Computed values

amorphous 2:1:1 indium-gallium-zinc oxide, O atom (bonded to 1 In, 1 Ga and 1 Zn; 3.20 Å from the defect) at interstitial H (charge -1; as H on metal; nearest metals Ga at 1.6 Å, In at 2.1 Å, Ga at 2.9 Å, Ga at 3.3 Å and Ga at 3.7 Å) / r²SCAN (remark: not checked against measurements; a learned potential made the glass; usually not the lowest form at this charge; includes a lasting rearrangement of the glass; without the cell's charged background, about 0.2 eV higher per unit of positive charge; with the core hole its sign may differ) / O 1s BE shift (initial state only) vs. mean O BE of the defect-free film: -0.06 eV / initial-state contribution to the O 1s binding energy shift, referenced to the same atom with no defect present: -0.02 eV
interstitial C at the asymmetric 52.2° grain boundary (3 -4 0)/(2 -11 10) (Σ75) in bcc W, site ranked 17 of 135 from the most stable by a learned potential, 0.66 solute atoms per nm² / RPBE (remark: not checked against measurements) / E_seg relative to the most stable site in bulk W (negative if bound): -2.12 eV
hydroxylated monoclinic ZrO2(001), with 7.5 bridging OH per nm², surface O atom (bonded to 2 Zr, and to Mo of the adsorbate; 0.9 Å below the adsorbate-free surface's top heavy atom) beside the adsorbed product of the step O-H* + MoO2Cl2 → O-MoO2Cl* + HCl, coverage 0.93 per nm² / r²SCAN+rVV10 (remark: the product may have lower forms) / shortest O–Zr bond: 2.05 Å / max. O-Zr bond distance: 2.16 Å / O(surface)-Mo(adsorbate) bond distance: 2.13 Å
gas-phase ion-pair formation e⁻ + BHEt → BEt⁺ (rearranged) + H⁻ + e⁻ / ωB97M-V//ωB97X-D3(BJ) (remark: not checked against measurements) / thermochemical onset at 0 K: 10.86 eV
electron-induced dipolar dissociation of gaseous SiH₂(NH₂) into H⁻ and SiH(NH₂)⁺ / r²SCAN-D4//ωB97X-D3(BJ) (remark: not checked against measurements) / thermochemical onset at 0 K: 9.95 eV
gas-phase bond fission of NbH₃ yielding NbH₂ + H / B2GP-PLYP-D3(BJ)//ωB97X-D3(BJ) (remark: not checked against measurements; a structure keeps a stray imaginary mode) / energy required to break the bond at T = 0 K: 2.67 eV
copper(I) phosphide (space group #185), cell and coordinates from the r²SCAN meta-GGA / r²SCAN + Boltzmann transport with a constant relaxation time (remark: this method missed its lab check on Hall coefficients for a constant mean free path; a component's sign depends on the scattering that is assumed) / ordinary Hall coefficient for B ∥ a and ωcτ ≪ 1 at 295 K (RH < 0 for electrons): -8.53 ×10⁻¹⁰ m³/C / ordinary part of the weak-field Hall coefficient at 295 K for H//c (RH < 0 if electron-like): 56.1 ×10⁻¹⁰ m³/C / direction-averaged initial slope dρ_H/dB of the ordinary Hall resistivity at 295 K (negative if electron-like): 13.0 ×10⁻¹⁰ m³/C
the aqueous cleavage of the Si-F bond of Si(OH)3-F by water, 3 further explicit waters, in pure water, an alternative to the lowest path found, associative path / LC-ωPBE-D3(BJ)/SMD//B3LYP-D4 (remark: this method missed its lab check) / largest free energy barrier at 25 °C measured from the reactants or any preceding minimum: 77.6 kJ/mol
non-crystalline In-Ga oxide of metal composition In:Ga = 1:5, O atom (bonded to 1 In and 2 Ga; 3.48 Å from the defect) at an O vacancy holding two H (charge 0; as two H on metals; the missing O was bonded to 3 Ga; nearest metals Ga at 2.0 Å, Ga at 2.0 Å, Ga at 2.5 Å, Ga at 3.2 Å and Ga at 3.6 Å) / LAK on r²SCAN geometries (remark: such values missed their lab check; a learned potential made the glass) / NQCC C_Q for ¹⁷O: 5.77 MHz
hafnia (space group #14), monoclinic baddeleyite phase, a < b < c, β = 100°, [001] tension, all other stress components relaxed / GGA-PBEsol (remark: the same calculation in r2SCAN missed its lab check) / ideal tensile strength (first maximum of the true stress): 18.8 GPa
hydroxylated α-Al₂O₃(0001) termination with 15.3 μ-OH/nm², Cl atom (in Cl3Ti; bonded to Ti; accepting an H bond from O; Cl-Ti 2.27 Å; one of 2 alike) of the adsorbed product of the step O-H* + TiCl4 → O-TiCl3* + HCl, coverage 0.73 × 10¹⁴ cm⁻² / PBEsol ΔSCF on r²SCAN+rVV10 geometries (remark: its lab check passed, but had no case like this; the product may have lower forms) / Cl 2p3/2 BE (vs. E_vac of the adsorbate-free surface, one-point calibration to experiment): 202.63 eV
a-Si₃N₄ slab terminated by NH₂ (4.3 nm⁻²) and NH (4.3 nm⁻²), WOCl4 adsorbed, 1.16 nm² surface unit cell / r²SCAN+rVV10 (remark: includes a surface proton's move; one patch of a glass that a learned potential made; the slab has a lower form) / d(W_ads–N_surf), shortest: 1.96 Å / d(Cl_ads–H_surf), shortest: 2.08 Å / percentage elongation of the most stretched W-Cl bond of the adsorbate: 17 % / Bader net charge of the adsorbate: -0.49 e
2H-aluminum nitride, V_Al-mediated Y_Al diffusion, path: the lowest for long-range travel within one plane, charge -3 / r²SCAN (remark: not checked against measurements) / diffusion barrier: 2.85 eV
TiSi2 (space group Fddd), 0.2 at.% excess Si, with a the shortest axis and c the longest / PBEsol + transition-state theory with r²SCAN vibrations (remark: the same calculation in r2SCAN missed its lab check on diffusion in compounds; leaves out a mechanism that could be faster; a lower path may exist) / Arrhenius activation energy of the c-axis mass-transport diffusion coefficient of Ti (not the tracer coefficient) at 300 °C: 4.48 eV / log10 of the mass-transport (non-tracer) diffusion coefficient of Ti along the c axis in cm²/s at 100 °C: -62.5 / log10 of the mass-transport (non-tracer) diffusion coefficient of Ti along the c axis in cm²/s at 300 °C: -41.4 / log10 of the mass-transport (non-tracer) diffusion coefficient of Ti along the c axis in cm²/s at 400 °C: -35.6
cluster of 6 Rh atoms on the bare TiC(100) surface, putative global minimum, unreacted with the surface / RPBE (remark: the same calculation in r2SCAN+rVV10 missed its lab check; a larger cell may hold a lower, longer shape) / energy gain per atom on clustering of isolated adatoms (positive if clustering is favourable): 0.68 eV / energy per atom above the bulk-metal reference: 0.67 eV / per-atom atomisation energy of the adsorbed cluster into gas-phase atoms, leaving the clean slab: 4.32 eV
tungsten disilicide, [1-11] step on the (110) surface, C11b structure, unreconstructed, one layer high, from the vicinal (3 2 -1) surface with terraces 9.8 Å wide, second lowest-energy edge termination in PBEsol at midway chemical potentials, whose least coordinated atom is Si with 5 neighbours, with 1 more Si atom per period than the crystal and its terraces would have / RPBE on rescaled PBEsol geometries (remark: the same calculation in r2SCAN+rVV10 missed its lab check) / step formation energy per period at chemical potentials midway between the elemental limits: 416 meV / step energy per unit length at chemical potentials midway between the pure-element limits: 91.1 meV/Å / step energy per repeat unit under W-rich conditions (Δμ_W = 0 relative to elemental W): 647 meV / step energy per repeat unit under Si-rich conditions (Δμ_Si = 0 relative to elemental Si): 185 meV